Relaxed structures from a DFT study of Mo(CH2CHCH2)4 adsorbed on Mo(110) precovered with 9.1 O per nm²

They can include metastable forms and reference structures, such as a clean host or a free molecule. Learned potentials proposed many of the starting structures, and made any amorphous part.

A slab (C12H20Mo101O16), relaxed in rev-vdW-DF2 with the first 50 atoms held:
149
Lattice="13.6343 0 0 -4.5448 12.8545 0 0 0 27.5" pbc="T T F"
Mo 0 0 6
Mo 2.727 0 6
Mo 5.454 0 6
Mo 8.181 0 6
Mo 10.907 0 6
Mo -0.909 2.571 6
Mo 1.818 2.571 6
Mo 4.545 2.571 6
Mo 7.272 2.571 6
Mo 9.998 2.571 6
Mo -1.818 5.142 6
Mo 0.909 5.142 6
Mo 3.636 5.142 6
Mo 6.363 5.142 6
Mo 9.089 5.142 6
Mo -2.727 7.713 6
Mo 0 7.713 6
Mo 2.727 7.713 6
Mo 5.454 7.713 6
Mo 8.181 7.713 6
Mo -3.636 10.284 6
Mo -0.909 10.284 6
Mo 1.818 10.284 6
Mo 4.545 10.284 6
Mo 7.272 10.284 6
Mo 0.909 1.286 8.226
Mo 3.636 1.286 8.226
Mo 6.363 1.286 8.226
Mo 9.089 1.286 8.226
Mo 11.816 1.286 8.226
Mo 0 3.856 8.226
Mo 2.727 3.856 8.226
Mo 5.454 3.856 8.226
Mo 8.181 3.856 8.226
Mo 10.907 3.856 8.226
Mo -0.909 6.427 8.226
Mo 1.818 6.427 8.226
Mo 4.545 6.427 8.226
Mo 7.272 6.427 8.226
Mo 9.999 6.427 8.226
Mo -1.818 8.998 8.226
Mo 0.909 8.998 8.226
Mo 3.636 8.998 8.226
Mo 6.363 8.998 8.226
Mo 9.089 8.998 8.226
Mo -2.727 11.569 8.226
Mo 0 11.569 8.226
Mo 2.727 11.569 8.226
Mo 5.454 11.569 8.226
Mo 8.181 11.569 8.226
Mo 5.451 0.024 10.444
Mo 7.274 2.554 10.418
Mo 8.185 7.639 10.446
Mo 5.47 7.669 10.439
Mo 4.561 10.258 10.428
Mo 13.606 0.023 10.479
Mo 2.698 0.082 10.469
Mo 10.004 2.506 10.465
Mo 4.536 2.608 10.45
Mo 12.704 2.581 10.455
Mo 1.784 2.662 10.465
Mo 6.372 5.12 10.474
Mo 9.091 5.082 10.457
Mo 0.885 5.227 10.47
Mo 3.626 5.17 10.466
Mo 11.792 5.152 10.458
Mo 2.734 7.747 10.476
Mo 10.893 7.72 10.459
Mo -0.023 7.799 10.466
Mo 7.264 10.221 10.458
Mo 1.828 10.318 10.476
Mo 9.972 10.3 10.464
Mo -0.928 10.364 10.458
Mo 3.636 12.849 10.462
Mo 6.359 12.79 10.488
Mo 6.288 1.198 12.614
Mo 8.129 3.654 12.633
Mo 5.486 3.788 12.585
Mo 4.529 6.356 12.636
Mo 9.221 8.721 12.612
Mo 3.648 8.918 12.649
Mo 11.811 1.011 12.718
Mo 9.085 1.213 12.665
Mo 3.495 1.394 12.671
Mo 0.744 1.677 12.678
Mo 10.973 3.582 12.664
Mo 2.7 3.959 12.748
Mo -0.101 4.27 12.684
Mo 10.005 6.105 12.688
Mo 1.715 6.549 12.731
Mo -1.047 6.824 12.677
Mo 6.366 8.867 12.701
Mo 0.818 9.12 12.733
Mo -1.899 9.407 12.676
Mo 8.229 11.261 12.675
Mo 5.447 11.45 12.694
Mo 2.717 11.504 12.662
Mo -0.092 11.707 12.719
Mo -2.865 11.942 12.688
Mo 7.329 6.426 12.815
O 13.559 0.044 13.701
O 12.653 2.629 13.682
O 11.737 5.197 13.702
O 10.878 7.784 13.654
O 9.921 10.315 13.699
O 10.355 0.19 13.892
O 2.254 2.345 13.919
O 4.258 4.726 13.877
O 1.348 4.921 13.934
O 3.278 7.316 13.866
O 0.404 7.504 13.935
O 2.366 9.891 13.857
O -0.492 10.089 13.941
O 6.776 10.469 13.893
O 1.427 12.474 13.877
O -1.396 12.686 13.916
C 6.876 2.887 14.445
H 8.512 1.541 14.642
C 8.368 2.671 14.591
H 6.677 5.387 14.571
H 6.317 1.941 14.678
C 8.714 6.27 14.725
C 6.579 7.55 14.806
H 9.285 5.358 15.023
C 7.253 6.248 15.046
H 6.406 3.616 15.131
H 9.187 7.181 15.114
H 5.525 7.556 15.114
H 7.134 8.386 15.256
H 10.123 3.663 15.455
C 9.131 3.28 15.763
H 9.343 2.502 16.51
H 5.148 4.509 16.518
Mo 7.872 4.926 16.673
H 10.527 5.476 17.124
H 8.938 7.486 17.116
H 6.671 2.488 17.189
C 5.689 5.051 17.304
H 5.262 6.03 17.535
C 8.291 6.857 17.736
C 9.834 5.008 17.832
C 7.12 3.19 17.899
H 7.42 7.375 18.146
H 10.205 4.098 18.305
C 6.406 4.348 18.296
C 8.867 5.797 18.485
H 7.811 2.728 18.609
H 6.553 4.79 19.281
H 8.47 5.496 19.456

A slab (C12H20Mo101O16), relaxed in rev-vdW-DF2 with the first 50 atoms held:
149
Lattice="13.6343 0 0 -4.5448 12.8545 0 0 0 27.5" pbc="T T F"
Mo 0 0 6
Mo 2.727 0 6
Mo 5.454 0 6
Mo 8.181 0 6
Mo 10.907 0 6
Mo -0.909 2.571 6
Mo 1.818 2.571 6
Mo 4.545 2.571 6
Mo 7.272 2.571 6
Mo 9.998 2.571 6
Mo -1.818 5.142 6
Mo 0.909 5.142 6
Mo 3.636 5.142 6
Mo 6.363 5.142 6
Mo 9.089 5.142 6
Mo -2.727 7.713 6
Mo 0 7.713 6
Mo 2.727 7.713 6
Mo 5.454 7.713 6
Mo 8.181 7.713 6
Mo -3.636 10.284 6
Mo -0.909 10.284 6
Mo 1.818 10.284 6
Mo 4.545 10.284 6
Mo 7.272 10.284 6
Mo 0.909 1.286 8.226
Mo 3.636 1.286 8.226
Mo 6.363 1.286 8.226
Mo 9.089 1.286 8.226
Mo 11.816 1.286 8.226
Mo 0 3.856 8.226
Mo 2.727 3.856 8.226
Mo 5.454 3.856 8.226
Mo 8.181 3.856 8.226
Mo 10.907 3.856 8.226
Mo -0.909 6.427 8.226
Mo 1.818 6.427 8.226
Mo 4.545 6.427 8.226
Mo 7.272 6.427 8.226
Mo 9.999 6.427 8.226
Mo -1.818 8.998 8.226
Mo 0.909 8.998 8.226
Mo 3.636 8.998 8.226
Mo 6.363 8.998 8.226
Mo 9.089 8.998 8.226
Mo -2.727 11.569 8.226
Mo 0 11.569 8.226
Mo 2.727 11.569 8.226
Mo 5.454 11.569 8.226
Mo 8.181 11.569 8.226
Mo 2.706 0 10.445
Mo 10.936 0.024 10.418
Mo 12.722 2.571 10.419
Mo 6.37 5.145 10.444
Mo 0.007 7.698 10.445
Mo 5.458 7.701 10.435
Mo -0.93 10.291 10.435
Mo -4.537 12.849 10.444
Mo 8.185 0.004 10.466
Mo 4.546 2.545 10.465
Mo 1.807 2.56 10.473
Mo 7.264 2.564 10.467
Mo 9.992 2.595 10.475
Mo 0.924 5.117 10.46
Mo 3.655 5.114 10.503
Mo -1.825 5.162 10.454
Mo 9.076 5.167 10.466
Mo -2.733 7.743 10.456
Mo 2.75 7.677 10.465
Mo 8.184 7.741 10.46
Mo -3.626 10.287 10.461
Mo 1.822 10.261 10.496
Mo 4.57 10.278 10.481
Mo 7.278 10.293 10.481
Mo 0.894 12.833 10.48
Mo 0.905 1.336 12.633
Mo 9.123 1.319 12.613
Mo 10.912 3.822 12.606
Mo -0.898 6.452 12.591
Mo 8.114 11.638 12.642
Mo 5.42 11.657 12.646
Mo 3.666 1.238 12.7
Mo 11.843 1.296 12.709
Mo 5.452 3.681 12.664
Mo 2.779 3.821 12.726
Mo -0.035 3.897 12.65
Mo 8.144 3.984 12.687
Mo 1.827 6.435 12.729
Mo 4.605 6.363 12.695
Mo 9.999 6.424 12.703
Mo 7.258 6.581 12.661
Mo 3.721 8.811 12.68
Mo -1.796 9.004 12.655
Mo 0.908 9.02 12.671
Mo 6.327 8.996 12.683
Mo 9.055 9.05 12.696
Mo 0.019 11.53 12.651
Mo 2.809 11.483 12.664
Mo -2.713 11.592 12.738
Mo 6.399 1.121 12.776
O 7.719 2.239 13.791
O 6.514 5.029 13.758
O 0.357 5.556 13.839
O -2.158 7.35 13.835
O 7.623 9.97 13.842
O 4.224 10.497 13.818
O 1.379 10.643 13.831
O 4.997 0.262 13.888
O 2.182 0.36 13.88
O 4.106 2.867 13.918
O 1.256 2.959 13.851
O 9.645 4.768 13.87
O 3.223 5.503 13.882
O 8.656 7.404 13.876
O 2.244 8.084 13.877
O -3.143 9.968 13.855
C 10.651 2.046 14.527
C 7.143 12.603 14.555
H 9.653 1.609 14.748
H 12.779 1.606 14.947
H 10.68 3.101 14.852
H 6.186 12.119 14.85
C 11.764 1.167 14.993
H 7.96 12.014 15.013
H -1.291 3.958 15.257
H 9.023 0.392 16.037
C -1.011 3.691 16.287
H 9.942 4.365 16.348
H 0.072 3.586 16.408
H 6.29 11.846 16.912
C 9.428 0.609 17.031
Mo 11.248 2.018 17.039
H 0.479 1.044 17.081
H 8.292 2.433 17.174
C 10.459 4.196 17.298
C 11.862 4.207 17.363
C 5.935 12.679 17.522
C 13.223 0.885 17.696
C 9.036 1.808 17.674
H 8.388 12.701 17.835
H 9.882 4.468 18.182
H -1.298 4.42 18.323
C 12.876 1.882 18.621
H 6.073 12.531 18.591
H -0.125 2.771 18.661
H 9.025 1.873 18.763
C 11.622 1.888 19.289
H 11.211 0.98 19.73
H 11.374 2.795 19.85

A slab (C12H20Mo101O16), relaxed in rev-vdW-DF2 with the first 50 atoms held:
149
Lattice="13.6343 0 0 -4.5448 12.8545 0 0 0 27.5" pbc="T T F"
Mo 0 0 6
Mo 2.727 0 6
Mo 5.454 0 6
Mo 8.181 0 6
Mo 10.907 0 6
Mo -0.909 2.571 6
Mo 1.818 2.571 6
Mo 4.545 2.571 6
Mo 7.272 2.571 6
Mo 9.998 2.571 6
Mo -1.818 5.142 6
Mo 0.909 5.142 6
Mo 3.636 5.142 6
Mo 6.363 5.142 6
Mo 9.089 5.142 6
Mo -2.727 7.713 6
Mo 0 7.713 6
Mo 2.727 7.713 6
Mo 5.454 7.713 6
Mo 8.181 7.713 6
Mo -3.636 10.284 6
Mo -0.909 10.284 6
Mo 1.818 10.284 6
Mo 4.545 10.284 6
Mo 7.272 10.284 6
Mo 0.909 1.286 8.226
Mo 3.636 1.286 8.226
Mo 6.363 1.286 8.226
Mo 9.089 1.286 8.226
Mo 11.816 1.286 8.226
Mo 0 3.856 8.226
Mo 2.727 3.856 8.226
Mo 5.454 3.856 8.226
Mo 8.181 3.856 8.226
Mo 10.907 3.856 8.226
Mo -0.909 6.427 8.226
Mo 1.818 6.427 8.226
Mo 4.545 6.427 8.226
Mo 7.272 6.427 8.226
Mo 9.999 6.427 8.226
Mo -1.818 8.998 8.226
Mo 0.909 8.998 8.226
Mo 3.636 8.998 8.226
Mo 6.363 8.998 8.226
Mo 9.089 8.998 8.226
Mo -2.727 11.569 8.226
Mo 0 11.569 8.226
Mo 2.727 11.569 8.226
Mo 5.454 11.569 8.226
Mo 8.181 11.569 8.226
Mo 12.717 2.563 10.43
Mo 11.822 5.122 10.443
Mo -2.705 7.667 10.44
Mo 10 10.237 10.427
Mo 9.091 12.827 10.405
Mo 10.903 0.037 10.483
Mo 8.169 0.095 10.49
Mo 1.823 2.492 10.454
Mo 4.573 2.57 10.481
Mo 7.266 2.646 10.458
Mo 10.007 2.602 10.478
Mo 0.916 5.078 10.472
Mo 3.631 5.147 10.465
Mo 6.336 5.231 10.463
Mo 9.106 5.167 10.473
Mo 0.027 7.642 10.463
Mo 2.729 7.711 10.457
Mo 8.167 7.739 10.456
Mo 5.437 7.789 10.461
Mo -0.896 10.193 10.471
Mo 1.827 10.276 10.466
Mo 7.265 10.316 10.482
Mo 4.531 10.369 10.474
Mo -1.815 12.765 10.456
Mo 0.913 12.826 10.459
Mo 11.863 1.227 12.62
Mo 9.981 6.428 12.562
Mo 9.136 8.963 12.603
Mo 8.204 11.521 12.637
Mo 3.72 0.89 12.67
Mo 0.917 1.206 12.663
Mo 6.225 1.651 12.677
Mo 2.812 3.518 12.651
Mo 0.057 3.763 12.652
Mo 10.965 3.843 12.734
Mo 8.046 3.874 12.673
Mo 5.361 4.196 12.683
Mo 1.899 6.078 12.7
Mo -0.888 6.36 12.719
Mo 7.262 6.53 12.748
Mo 4.473 6.76 12.677
Mo 1.035 8.65 12.677
Mo -1.779 8.946 12.681
Mo 6.312 9.085 12.711
Mo 3.588 9.342 12.674
Mo 0.129 11.22 12.689
Mo -2.71 11.503 12.669
Mo 5.372 11.713 12.744
Mo 2.66 11.954 12.685
Mo 9.042 1.477 12.797
O 4.399 2.567 13.647
O 5.415 0.027 13.725
O 3.707 5.121 13.717
O 2.789 7.695 13.683
O 1.83 10.304 13.697
O 7.877 9.916 13.837
O 6.932 12.487 13.85
O 2.232 0.248 13.876
O 10.646 2.217 13.874
O 1.347 2.801 13.867
O 0.43 5.344 13.897
O 11.259 5.493 13.864
O -0.506 7.985 13.914
O 5.044 10.095 13.929
O -1.419 10.544 13.891
O 4.077 12.719 13.969
C 6.85 3.226 14.547
C 8.689 7.148 14.523
H 7.251 5.497 14.613
C 6.201 7.412 14.617
H 6.395 2.22 14.742
C 8.295 3.175 14.838
H 9.572 6.579 14.867
H 8.792 8.183 14.892
H 8.557 2.115 15.023
C 7.373 6.57 14.998
H 5.232 7.005 14.967
H 6.295 8.437 15.014
H 6.186 3.93 15.078
H 9.76 4.76 15.36
C 9.079 4.013 15.822
H 9.728 3.348 16.407
H 5.244 4.965 16.579
Mo 7.935 5.514 16.869
H 9.536 7.734 17.087
H 6.808 3.078 17.317
C 5.781 5.567 17.326
H 5.348 6.56 17.48
H 10.548 5.476 17.585
C 8.694 7.396 17.703
H 7.937 8.165 17.89
C 7.187 3.762 18.085
C 9.726 5.304 18.29
C 6.439 4.92 18.41
C 8.923 6.388 18.687
H 7.812 3.287 18.841
H 9.851 4.436 18.936
H 6.499 5.386 19.394
H 8.369 6.371 19.625

A slab (C12H20Mo101O16), relaxed in rev-vdW-DF2 with the first 50 atoms held:
149
Lattice="13.6343 0 0 -4.5448 12.8545 0 0 0 27.5" pbc="T T F"
Mo 0 0 6
Mo 2.727 0 6
Mo 5.454 0 6
Mo 8.181 0 6
Mo 10.907 0 6
Mo -0.909 2.571 6
Mo 1.818 2.571 6
Mo 4.545 2.571 6
Mo 7.272 2.571 6
Mo 9.998 2.571 6
Mo -1.818 5.142 6
Mo 0.909 5.142 6
Mo 3.636 5.142 6
Mo 6.363 5.142 6
Mo 9.089 5.142 6
Mo -2.727 7.713 6
Mo 0 7.713 6
Mo 2.727 7.713 6
Mo 5.454 7.713 6
Mo 8.181 7.713 6
Mo -3.636 10.284 6
Mo -0.909 10.284 6
Mo 1.818 10.284 6
Mo 4.545 10.284 6
Mo 7.272 10.284 6
Mo 0.909 1.286 8.226
Mo 3.636 1.286 8.226
Mo 6.363 1.286 8.226
Mo 9.089 1.286 8.226
Mo 11.816 1.286 8.226
Mo 0 3.856 8.226
Mo 2.727 3.856 8.226
Mo 5.454 3.856 8.226
Mo 8.181 3.856 8.226
Mo 10.907 3.856 8.226
Mo -0.909 6.427 8.226
Mo 1.818 6.427 8.226
Mo 4.545 6.427 8.226
Mo 7.272 6.427 8.226
Mo 9.999 6.427 8.226
Mo -1.818 8.998 8.226
Mo 0.909 8.998 8.226
Mo 3.636 8.998 8.226
Mo 6.363 8.998 8.226
Mo 9.089 8.998 8.226
Mo -2.727 11.569 8.226
Mo 0 11.569 8.226
Mo 2.727 11.569 8.226
Mo 5.454 11.569 8.226
Mo 8.181 11.569 8.226
Mo 2.773 0.018 10.446
Mo 7.311 2.55 10.427
Mo 6.371 5.135 10.44
Mo 2.702 7.665 10.435
Mo 5.45 7.675 10.436
Mo 8.12 7.722 10.443
Mo 4.598 10.238 10.44
Mo 9.983 10.292 10.434
Mo 0.051 0.017 10.468
Mo -0.886 2.57 10.472
Mo 1.837 2.582 10.465
Mo 4.589 2.565 10.467
Mo 10.031 2.55 10.454
Mo 0.894 5.134 10.475
Mo 3.644 5.109 10.476
Mo 11.815 5.135 10.473
Mo 9.081 5.169 10.454
Mo -0.015 7.7 10.464
Mo 10.872 7.731 10.491
Mo -0.914 10.264 10.473
Mo 1.863 10.252 10.483
Mo 7.29 10.272 10.466
Mo 0.967 12.834 10.465
Mo 3.727 12.809 10.482
Mo 6.432 12.84 10.471
Mo 5.585 3.719 12.645
Mo 8.192 3.714 12.604
Mo 10.928 3.912 12.643
Mo 9.915 6.46 12.569
Mo 3.546 8.681 12.621
Mo -1.942 9.064 12.636
Mo 0.201 11.572 12.64
Mo 6.554 1.116 12.652
Mo 9.189 1.231 12.655
Mo 1.057 1.316 12.725
Mo 3.793 1.267 12.708
Mo 11.914 1.331 12.749
Mo 2.805 3.783 12.732
Mo 0.064 3.858 12.728
Mo 1.818 6.324 12.714
Mo 4.579 6.256 12.677
Mo -0.95 6.46 12.72
Mo 6.105 8.894 12.682
Mo 0.844 8.964 12.74
Mo 8.887 9.01 12.651
Mo 2.985 11.352 12.664
Mo 5.752 11.566 12.685
Mo -2.443 11.698 12.688
Mo 8.507 11.669 12.682
Mo 7.247 6.385 12.769
O -3.389 10.178 13.706
O 4.488 10.243 13.686
O 7.347 10.261 13.684
O 11.184 5.57 13.842
O 1.46 10.612 13.84
O 5.135 0.282 13.871
O 2.4 0.364 13.938
O 10.489 0.36 13.904
O 13.272 0.393 13.922
O 1.377 2.944 13.942
O 4.201 2.91 13.898
O 12.188 3.002 13.893
O 3.216 5.435 13.908
O 0.363 5.521 13.918
O 2.18 7.972 13.913
O -0.673 8.162 13.877
C 6.989 2.929 14.433
H 7.377 5.338 14.534
C 8.611 7.141 14.533
H 6.58 1.913 14.682
C 8.485 2.903 14.667
C 6.15 7.141 14.662
H 8.772 1.841 14.857
H 9.568 6.702 14.867
H 8.581 8.19 14.896
C 7.393 6.398 15.024
H 5.214 6.694 15.039
H 6.192 8.196 15.002
H 6.393 3.617 15.06
H 9.69 4.668 15.329
C 9.161 3.757 15.716
H 9.927 3.163 16.232
H 5.233 4.526 16.463
Mo 7.912 5.11 16.822
H 6.837 2.624 17.119
H 9.533 7.297 17.146
C 5.753 5.088 17.253
H 5.301 6.062 17.463
H 10.497 5.034 17.661
C 8.658 6.966 17.719
C 7.18 3.265 17.938
H 7.908 7.747 17.883
C 6.405 4.39 18.308
C 9.631 4.85 18.307
H 7.793 2.757 18.681
C 8.82 5.937 18.692
H 9.717 3.971 18.942
H 6.44 4.8 19.317
H 8.224 5.915 19.604

A slab (C12H20Mo101O16), relaxed in rev-vdW-DF2 with the first 50 atoms held:
149
Lattice="13.6343 0 0 -4.5448 12.8545 0 0 0 27.5" pbc="T T F"
Mo 0 0 6
Mo 2.727 0 6
Mo 5.454 0 6
Mo 8.181 0 6
Mo 10.907 0 6
Mo -0.909 2.571 6
Mo 1.818 2.571 6
Mo 4.545 2.571 6
Mo 7.272 2.571 6
Mo 9.998 2.571 6
Mo -1.818 5.142 6
Mo 0.909 5.142 6
Mo 3.636 5.142 6
Mo 6.363 5.142 6
Mo 9.089 5.142 6
Mo -2.727 7.713 6
Mo 0 7.713 6
Mo 2.727 7.713 6
Mo 5.454 7.713 6
Mo 8.181 7.713 6
Mo -3.636 10.284 6
Mo -0.909 10.284 6
Mo 1.818 10.284 6
Mo 4.545 10.284 6
Mo 7.272 10.284 6
Mo 0.909 1.286 8.226
Mo 3.636 1.286 8.226
Mo 6.363 1.286 8.226
Mo 9.089 1.286 8.226
Mo 11.816 1.286 8.226
Mo 0 3.856 8.226
Mo 2.727 3.856 8.226
Mo 5.454 3.856 8.226
Mo 8.181 3.856 8.226
Mo 10.907 3.856 8.226
Mo -0.909 6.427 8.226
Mo 1.818 6.427 8.226
Mo 4.545 6.427 8.226
Mo 7.272 6.427 8.226
Mo 9.999 6.427 8.226
Mo -1.818 8.998 8.226
Mo 0.909 8.998 8.226
Mo 3.636 8.998 8.226
Mo 6.363 8.998 8.226
Mo 9.089 8.998 8.226
Mo -2.727 11.569 8.226
Mo 0 11.569 8.226
Mo 2.727 11.569 8.226
Mo 5.454 11.569 8.226
Mo 8.181 11.569 8.226
Mo 8.168 0.009 10.447
Mo 1.824 2.566 10.43
Mo 7.262 2.568 10.434
Mo 0.892 5.155 10.447
Mo -2.706 7.712 10.445
Mo -0.911 10.267 10.407
Mo 1.812 10.257 10.435
Mo 9.976 10.306 10.422
Mo -1.812 12.836 10.436
Mo 0 0.016 10.475
Mo 10.899 0.017 10.487
Mo 4.543 2.546 10.479
Mo -0.887 2.579 10.48
Mo 10.006 2.592 10.458
Mo -1.791 5.141 10.459
Mo 3.624 5.132 10.505
Mo 6.361 5.159 10.474
Mo 9.09 5.161 10.485
Mo -0.012 7.719 10.451
Mo 2.702 7.709 10.482
Mo 5.439 7.72 10.462
Mo 8.198 7.735 10.463
Mo 4.53 10.279 10.468
Mo 7.239 10.312 10.491
Mo 0.902 12.831 10.489
Mo -1.879 9.02 12.546
Mo 8.164 3.901 12.642
Mo 1.805 6.427 12.644
Mo 9.963 6.425 12.649
Mo 6.295 9.048 12.64
Mo -2.662 11.511 12.564
Mo 2.712 11.492 12.58
Mo -0.001 11.601 12.645
Mo 0.976 1.228 12.676
Mo 3.646 1.335 12.683
Mo 6.469 1.297 12.687
Mo 11.769 1.279 12.708
Mo 9.088 1.469 12.675
Mo 0.034 3.787 12.665
Mo 5.546 3.763 12.676
Mo 2.691 3.884 12.677
Mo 10.887 3.878 12.701
Mo 4.566 6.423 12.66
Mo 0.836 9.048 12.656
Mo 9.084 8.955 12.658
Mo 8.183 11.533 12.736
Mo 5.397 11.735 12.714
Mo -0.946 6.384 12.778
Mo 7.188 6.549 12.769
Mo 3.571 9.002 12.81
O 8.049 0.06 13.755
O 5.048 0.33 13.825
O -0.355 2.152 13.84
O 4.106 2.957 13.835
O 9.484 4.809 13.849
O 5.928 5.421 13.85
O 3.14 5.527 13.824
O -0.601 8.092 13.808
O 7.757 9.864 13.845
O 4.966 10.01 13.842
O -3.935 12.366 13.828
O 10.469 2.247 13.926
O -1.282 4.757 13.887
O 8.636 7.357 13.872
O 2.156 8.063 13.857
O 6.852 12.493 13.916
H 1.259 1.008 15.35
H 3.089 1.12 15.59
C 2.107 1.589 15.701
C 2.047 2.989 15.905
H 2.983 3.549 15.91
H 13.171 1.072 16.049
H -0.106 3.374 15.99
C 0.889 3.674 16.307
H 1.001 4.73 16.565
H -2.94 12.264 16.901
C 13.079 1.218 17.125
H 4.255 2.51 17.06
H 12.175 1.762 17.415
H 3.99 0.277 17.912
Mo 1.495 2.038 17.941
C -3.318 12.54 17.884
C -0.033 0.286 18.043
C 3.785 2.404 18.04
H 3.229 4.474 18.081
C 3.601 1.097 18.517
C 3.156 3.526 18.623
H -0.686 4.089 18.562
H -2.927 11.946 18.712
H 13.127 0.181 19.02
C 0.229 3.731 19.038
H 0.964 4.5 19.263
H 3.504 0.88 19.579
H 3.104 3.643 19.706
H 12.839 2.008 19.755
C 0.162 2.531 19.761
C 1.313 1.862 20.243
H 1.166 0.856 20.647
H 2.122 2.411 20.724
